| Crystal | Symmetry | Functional | Average electron effective mass [m_e] |
|---|---|---|---|
| Li2Tl(CO3)(PO4) | P21/m, No. 11 | r2SCAN | 0.79 |
| Li4CrVTe2O12 | P1 | r2SCAN | 2.80 |
| La2FeN3 | C2/c, No. 15 | r2SCAN | 0.66 |
| K2AsHF6 | P1, No. 1 | r2SCAN | 2.30 |
| C12H20S6 | I41/a, No. 88 | r2SCAN+rVV10 | 4.20 |
| HoAl3C3 | P63/mmc | r2SCAN | 0.31 |
| Co2AlO4 | Imma, No. 74 | r2SCAN+U | 0.97 |
| Sb3AsS6 | P21/m, No. 11 | r2SCAN+rVV10 | 0.42 |